Calculations on a LaAg2Zn(10-10) slab (#166) (t_film = 7.9 Å) with DFT-LDA (remark: doubtful: the cells may differ in a second way, such as a distortion that only some of them made, so their differences needn't come from the stated change) yield a density of states within about 0.2 eV of the Fermi level of 0.736 states/eV per atom.
With r²SCAN, we obtain for the (11-20) surface of BaAuSn (P-6m2) (9.8 Å film) a density of states within about 0.2 eV of the Fermi level of 0.874 states/eV per atom.
Calculations on Rh8Sn (#139) with HSEsol yield a density of states within about 0.2 eV of the Fermi level of 1.073 states/eV per atom.
With GGA-PBEsol, we obtain for a (11-20) film of SrAu2Ga2Sn (slab thickness of about 9 Å) a density of states within about 0.2 eV of the Fermi level of 0.434 states/eV per atom.
With rev-vdW-DF2, we obtain for RhBi4 (#125) a density of states within about 0.2 eV of the Fermi level of 0.562 states/eV per atom.
Calculations on the (001) surface of CuPtSb (Cmce) (12.9 Å film) with HISS yield a density of states within about 0.2 eV of the Fermi level of 0.403 states/eV per atom.
With HSE06+D3(BJ), we obtain for a sheet of TaSnS4 (#11) (2-layer slab) a density of states within about 0.2 eV of the Fermi level of 0.171 states/eV per atom.
Calculations on a Zr2Pt2Ga(100) slab (#15) (t_film = 17.7 Å) with GGA-PBEsol yield a density of states within about 0.2 eV of the Fermi level of 0.785 states/eV per atom.
Calculations on a Sr2MgAu(110) slab (#123) (t_film = 8.1 Å) with HSE (remark: doubtful) yield a density of states within about 0.2 eV of the Fermi level of 0.770 states/eV per atom.
With GAM, we obtain for a (101) film of Sr3Co2O4Cl2 (thickness ≈ 8 Å, Ni substituted for the outermost Co) a density of states within about 0.2 eV of the Fermi level of 0.581 states/eV per atom, a spin polarisation near the Fermi level of -90.36 % and a largest spin moment on one atom of 1.907 μB.
Calculations on an AgAu3Sn(010) slab (#15) (t_film = 14.8 Å) with r²SCAN yield a density of states within about 0.2 eV of the Fermi level of 0.275 states/eV per atom.
Calculations on a Sr3Pd2Sn3(010) slab (#12) (t_film = 7.0 Å) with HSE yield a density of states within about 0.2 eV of the Fermi level of 0.482 states/eV per atom.
Calculations on the (001) surface of ruthenium dinitride (RuN2) (#58) (t_film = 5.3 Å) with optPBE-vdW yield a density of states within about 0.2 eV of the Fermi level of 0.343 states/eV per atom.
With HSE, we obtain for a (11-20) film of BaSrPtSi (about 11 Å thick (on the ordered crystal's own axes)) a density of states within about 0.2 eV of the Fermi level of 0.605 states/eV per atom.
Calculations on a (101) film of BaCo2Si2 (thickness ≈ 11 Å, indices referred to the ordered cell, Pb substituted for the outermost Si) with BEEF-vdW yield a density of states within about 0.2 eV of the Fermi level of 0.668 states/eV per atom.
Calculations on a CaAg4P2(001) slab (#136) (t_film = 10.2 Å) with optB88-vdW yield a density of states within about 0.2 eV of the Fermi level of 0.178 states/eV per atom.
With HSE, we obtain for a CaPd2Sn(100) slab (#33) (t_film = 11.2 Å) a density of states within about 0.2 eV of the Fermi level of 0.457 states/eV per atom.
With r²SCAN, we obtain for Zr3Pd5 (#123) a density of states within about 0.2 eV of the Fermi level of 0.502 states/eV per atom.
With GGA-PBEsol, we obtain for a MgRh4Se8(001) slab (#216) (t_film = 10.4 Å) a density of states within about 0.2 eV of the Fermi level of 0.582 states/eV per atom.
With HSE, we obtain for the (100) surface of orthorhombic LaTiO3 (Pnma) (8.4 Å film) a density of states within about 0.2 eV of the Fermi level of 0.405 states/eV per atom.
With GGA-PBEsol, we obtain for a LaPd2GeSb(110) slab (#129) (t_film = 8.9 Å) a density of states within about 0.2 eV of the Fermi level of 0.596 states/eV per atom.
With GGA-PBEsol, we obtain for a MnFe6Ge6(10-11) slab (#191) (t_film = 3.8 Å) a density of states within about 0.2 eV of the Fermi level of 0.708 states/eV per atom, a spin polarisation near the Fermi level of -26.18 % and a largest spin moment on one atom of 3.647 μB.
Calculations on the (001) surface of Zr2IrP (P21/m) (7.1 Å film) with r²SCAN yield a density of states within about 0.2 eV of the Fermi level of 0.453 states/eV per atom.
Calculations on the (100) surface of Ni3Cu4 (C2/m) (4.1 Å film) with BEEF-vdW yield a density of states within about 0.2 eV of the Fermi level of 1.141 states/eV per atom, a spin polarisation near the Fermi level of -47.74 % and a largest spin moment on one atom of 0.365 μB.